DFT results

SiH<sub>3</sub> adlayer on the Si/Ti-terminated C54-TiSi<sub>2</sub>(131) surface (a < b < c), periodic surface cell of 1.11 square nanometres; optB88-vdW//rev-vdW-DF2 (remark: not checked against measurements); average formation energy per adsorbate at a coverage of 6.3 nm⁻², relative to gas-phase SiH<sub>4</sub> and H<sub>2</sub> -0.71 eV; average formation energy per adsorbate at a coverage of 8.1 nm⁻², relative to gas-phase SiH<sub>4</sub> and H<sub>2</sub> -0.40 eV
an adlayer of atomic Cl on Mo(111), 1.2 nm² cell; RPBE//rev-vdW-DF2 (remark: the surface itself rearranges); mean formation energy per adsorbate at 11.6 per nm², against Cl<sub>2</sub>(g) -1.82 eV; mean formation energy per adsorbate at 12.5 per nm², against Cl<sub>2</sub>(g) -1.68 eV; mean formation energy per adsorbate at 13.3 per nm², against Cl<sub>2</sub>(g) -1.51 eV; mean formation energy per adsorbate at 15.0 per nm², against Cl<sub>2</sub>(g) -1.23 eV
adlayer of EtCp on Ni-terminated δ-Ni2Si(100) (axes b < a < c), periodic surface cell of 1.05 square nanometres; rev-vdW-DF2 (remark: not checked against measurements); average formation energy per adsorbate at a coverage of 1.0 nm⁻², relative to gas-phase CH<sub>4</sub> and H<sub>2</sub> 5.38 eV; average formation energy per adsorbate at a coverage of 1.9 nm⁻², relative to gas-phase CH<sub>4</sub> and H<sub>2</sub> 5.49 eV; average formation energy per adsorbate at a coverage of 2.9 nm⁻², relative to gas-phase CH<sub>4</sub> and H<sub>2</sub> 5.98 eV; average formation energy per adsorbate at a coverage of 3.8 nm⁻², relative to gas-phase CH<sub>4</sub> and H<sub>2</sub> 6.36 eV; average formation energy per adsorbate at a coverage of 4.8 nm⁻², relative to gas-phase CH<sub>4</sub> and H<sub>2</sub> 6.79 eV
Si-terminated TaSi<sub>2</sub>(10-12) with an adlayer of N(CH<sub>3</sub>)<sub>2</sub>, periodic surface cell of 1.53 square nanometres; r2SCAN+rVV10//rev-vdW-DF2 (remark: not checked against measurements); integral formation energy per adsorbate at 0.7 nm⁻² coverage, vs. CH<sub>4</sub>(g), NH<sub>3</sub>(g) and H<sub>2</sub>(g) 0.73 eV; integral formation energy per adsorbate at 1.3 nm⁻² coverage, vs. CH<sub>4</sub>(g), NH<sub>3</sub>(g) and H<sub>2</sub>(g) 0.77 eV; integral formation energy per adsorbate at 2.0 nm⁻² coverage, vs. CH<sub>4</sub>(g), NH<sub>3</sub>(g) and H<sub>2</sub>(g) 0.79 eV; integral formation energy per adsorbate at 2.6 nm⁻² coverage, vs. CH<sub>4</sub>(g), NH<sub>3</sub>(g) and H<sub>2</sub>(g) 0.95 eV; integral formation energy per adsorbate at 3.9 nm⁻² coverage, vs. CH<sub>4</sub>(g), NH<sub>3</sub>(g) and H<sub>2</sub>(g) 1.12 eV